Simulation summary

1. Rh2Al5 in P63/mmc, Pd dopant on an Al site (next to 8 Al and 4 Rh), 1/20 substitution: r2SCAN lattice constant a 7.824 Å, lattice constant c 7.969 Å, mean distance from the doped site to its 12 nearest neighbours 2.790 Å, change in volume per atom -0.085 %
2. MnIr3 in P-6m2, Cu substituting for Mn, 1 in 9: r2SCAN lattice constant a 2.695 Å, lattice constant c 8.524 Å, mean distance from the doped site to its 12 nearest neighbours 2.648 Å, change in volume per atom 0.331 %
3. Ba2UCuO6 in I4/m: PBEsol lattice constant a 5.697 Å, lattice constant c 8.963 Å, density 7.674 g/cm³, mean distance to the nearest neighbour 2.161 Å, shortest distance between two atoms 1.964 Å
4. Cd3Hg4STe6 in P1: r2SCAN lattice constant a 4.585 Å, lattice constant b 7.927 Å, lattice constant c 13.66 Å